With r²SCAN, we obtain for CuSb2 (Pnnm) a ħω_p (intraband, unscreened) of 6.16 eV, a minimum unscreened ħω_p over polarizations of 5.68 eV, a lowest plasmon energy of 15.70 eV, a Q_LSP (−ε′/ε″) at 633 nm of 0.74, an opaque-surface solar absorptance α_sol of 27 % and a visible light transmission (VLT) through a 10 nm film of 16 %.